Calculations on SiGe (F-43m) with B on 6.25% of the Si sites (1.5×10²¹ cm⁻³) (ordered alloy, periodic array of neutral dopants, at the undoped r2SCAN lattice, no spin-orbit coupling) with r²SCAN (remark: not checked against measurements) yield a Fermi level position below the valence band maximum of 0.451 eV and a depth of E_F below the CB edge of 1.204 eV.

With rev-vdW-DF2//r2SCAN+rVV10, we obtain for SiMe2(NMe2)2 adsorbed on Si0.5Ge0.5(100)-(2×1), with one Cl on each dimer atom (coverage 0.82 per nm², intact) (remark: not checked against measurements; the gap nearly closes, so it's sensitive to the cell and method; one random arrangement of the alloy) an E_ad (negative values indicate attraction to the surface) of -0.42 eV.

With ωB97M-V//r2SCAN+rVV10 with a CCSD(T) cluster correction, we obtain for the etch step (*O)3Si(OH) + HF(g) + H2O(g) → (*O)3SiF + H2O(g) + H2O(g) (HF replacing OH, with H2O as the proton's relay) on amorphous SiO2 with 4.1 OH per nm² (at a site where one Si atom starts bonded to O at 1.60, O at 1.63, O at 1.64, O at 1.64 Å, 1.45 nm² cell) (remark: r2SCAN+rVV10 missed its lab check on barriers; one patch of a glass that a learned potential made; one site of one small amorphous model; the surface is metastable, as it has a lower form) a ΔE‡ relative to the adsorbed state of 0.85 eV, a transition-state energy relative to the separated reactants of -0.32 eV, a reverse activation energy from the adsorbed products of 0.89 eV and an effective activation energy E_a,eff (largest uphill climb from any state to a later one, desorption included) of 0.89 eV.

With scalar-relativistic MP2, we obtain for the Zn + Ba system (two neutral atoms in free space) (spin-polarized (unrestricted), lowest state found) (remark: unlike r2SCAN's) a N_α − N_β at R = 2.8 Å of 0.00, a N_α − N_β at R = 3 Å of 0.00 and a N_α − N_β at R = 3.25 Å of 0.00.

With PBEsol on rescaled r2SCAN geometries, we obtain for a self-supporting film (orientation (100), thickness 0.72 nm) of nickel monoaluminide (NiAl) in Pm-3m (5 atomic layers thick, Al-terminated top and bottom, top side covered with 6.1 ordered O adatoms per nm²) (remark: not checked against measurements) an E_ads per O atom (vs. ½ O2, negative = exothermic, ZPE excluded) of -3.84 eV.

Calculations on the polar Pca2₁ phase of Hf0.5Zr0.5O2 with 6.25 cat.% Ga and compensating vacancies on 1.56% of O sites (polar-phase (001) in-plane lattice, ε_∥ = +2%, this phase in its lowest-energy epitaxial orientation, single quasirandom Hf15Zr15Ga2O63 supercell) with r2SCAN+rVV10 yield an effective coordination number of O of 3.2 and a mean O bond length of 2.126 Å.

Calculations on Pca2₁ HfO2 with Sc on 3.12% and Nb on 3.12% of the cation sites (stress-free, Hf30ScNbO64 SQS supercell, one configuration) with r2SCAN+rVV10 (remark: not checked against measurements) yield a bulk modulus (Voigt–Reuss–Hill average) of 226 GPa and a polycrystalline shear modulus in the Hill approximation of 120 GPa.

With rev-vdW-DF2//r2SCAN+rVV10, we obtain for the reaction SnCl2(g) + H* → SnHCl2* (insertion in a surface bond) at a surface Ge atom on Ge(110)-H surface (surface cell area 1.36 nm²) (remark: not checked against measurements) a reactant adsorption energy (negative if bound) of -0.60 eV and a reaction energy with the separated reactants as the zero of energy, to the product of -0.41 eV.

With RPBE on rescaled rev-vdW-DF2 geometries, we obtain for Ga substituting for one Si atom at a depth of 2.5 Å in Ni/Si-terminated NiSi(111) (axis convention b < a < c) (remark: the same calculation in rev-vdW-DF2 missed its lab check on pure metals) a reaction energy of Ga-for-Si substitution by GaH3 gas, with 3/2 H2(g) and solid Si as by-products of -0.81 eV and a segregation energy relative to the equivalent site 4.9 Å below the surface (negative if this site is favored) of 0.09 eV.

Calculations on the reaction Al(acac)* + F* + Hacac(g) → Al(acac)2* + HF(g) at the added Al atom (originally bonded to 5 F) on (01-12) face of α-AlF3 after addition of one AlF3 formula unit (surface unit cell of 1.92 nm²) with ωB97M-V//r2SCAN+rVV10 (remark: not checked against measurements; a state may be metastable) yield a reaction energy of ligand uptake of -0.64 eV.

Calculations on the reaction SiHCl3(g) → SiCl3* + H* (dissociative adsorption; SiCl3 goes to the Si rest atom and H to the Si adatom) at an adatom and the nearest rest atom (bare Si and bare Si) on clean Si(111)-2×2 with adatoms (1.54 nm² surface cell) with r2SCAN+rVV10 yield a Si-Si distance at the transition state (a bond that the reaction forms) of 2.49 Å, a TS bond length of the new H-Si bond of 2.47 Å and a TS bond length of the scissile Si-H bond of 1.52 Å.

Calculations on the reaction AlCl(OH)2(g) + e⁻ → AlCl(OH)(g) + OH⁻(g) with ωB97M-V//ωB97X-D3(BJ) (remark: not checked against measurements) yield a 0 K thermochemical limit for the reaction of 3.80 eV.